Computed values

According to r²SCAN, Zn9LaSr2 (R-3m, rhombohedral) has a colour CIELAB (L*) of 86, a colour CIELAB (a*) of 1, a colour CIELAB (b*) of 8 and a colour CIELAB (C*) of 8.

At the r²SCAN level, TiAu2Zn (Fm-3m) shows a colour CIELAB (L*) of 69, a colour CIELAB (a*) of 2, a colour CIELAB (b*) of -7 and a colour CIELAB (C*) of 7.

According to r²SCAN, AlZn2Au2 (Pmmn, orthorhombic) has a colour CIELAB (L*) of 89, a colour CIELAB (a*) of 0.00, a colour CIELAB (b*) of 14 and a colour CIELAB (C*) of 14.

According to r²SCAN, ZrHf2MgN4 (Imma, orthorhombic) has a colour CIELAB (L*) of 77, a colour CIELAB (a*) of 0.00, a colour CIELAB (b*) of 73 and a colour CIELAB (C*) of 73.